Calculated properties

FeSb2O6 [P42/mnm], (100) surface, 7.0 Å film by LDA → net moment 0.47 μB per atom
F3LiNa2O3W [#146] by HSE → theoretical band gap 5.69 eV
AlGaInP3 [#6], substitutional Si impurity at the Ga site (site 1 of 2), 1/4 substitution by GGA-PBEsol (remark: doubtful) → substitution energy 1.23 eV
Co5Ni6Cu [Cmmm] by r²SCAN → density of states within about 0.4 eV of the Fermi level 0.837 states/eV per atom, spin polarisation near the Fermi level -68.91 %, largest spin moment on one atom 2.006 μB
BaGa6Mg2 [#71], substitutional Zn impurity at the Ga site (3-fold site), 1/24 substitution by r²SCAN → density of states within about 0.4 eV of the Fermi level 0.308 states/eV per atom
AlInB4SbAs5 [Cm] by r²SCAN → volume 17.9 Å³ per atom
HgS3Zn2 [#156], (11-20)-oriented surface, 5.8 Å slab by r²SCAN → electron affinity 4.00 eV
Ba2In5Al3 [P-4m2], neutral In vacancy (site 3 of 4), 30-atom cell, from the pure elements by SevenNet-0 (machine-learned potential) → defect formation energy 0.75 eV